DFT results

Calculations on the reaction O-H* + Hf(OtBu)4 → O-Hf(OtBu)3* + tBuOH (Hf(OtBu)4 = tetrakis(tert-butoxo)hafnium) at a full inhibitor layer of bis(dimethylamino)dimethylsilane (bound by SiMe2(NMe2)2 + H* → SiC4H12N* + C2H7N; 2.1 per nm²) on amorphous SiO2 with 4.1 OH per nm² (1.45 nm² cell) with HSE06-D3(BJ)//r²SCAN+rVV10 (remark: not checked against measurements; one patch of a glass that a learned potential made; the slab has a lower form) yield an apparent activation energy relative to the separated reactants of 0.87 eV, a ΔE_rxn (separated reactants → adsorbed products) of 0.14 eV and a ΔE_rxn (separated reactants → separated products) of 0.16 eV.